Computed values

At the r²SCAN level, orthorhombic Y₂NiGaSn₅ (#38) shows a formation energy per atom of -0.48 eV atom⁻¹.

At the r²SCAN level, t-lanthanum orthovanadate shows an ε_∞ (r2SCAN) of 3.94.

At the Meep, on r2SCAN level, tetragonal GdFe₂Ge₂ (#139) shows a polarization extinction ratio (PER) of the wire grid at 365 nm of 25.2 dB and an optical transmission through the wire-grid polarizer (WGP) at 365 nm of 66 %.

At the time-dependent r2SCAN level, orthorhombic CaVO3 (Pnma) shows a main EELS peak energy (TDDFT) of 35.2 eV.

At the r2SCAN+rVV10 level, orthorhombic TaNbB(021) surface (#63) shows a surface formation energy of 3.56 J/m^2.

According to r²SCAN, orthorhombic Rb₃AuSi₄ (#59) has a magnetic moment per atom of 0.00 μ_B/atom.

At the r²SCAN level, orthorhombic Hf₂GaSi (#38) shows a r2SCAN square-wire resistivity ρ (w = 8 nm, T = 300 K) of 21.5 micro-ohm cm.

At the r²SCAN level, rhombohedral Zn₃In₂Se₆(101̄0) surface (#146) shows a surface formation energy of 0.46 J/m^2.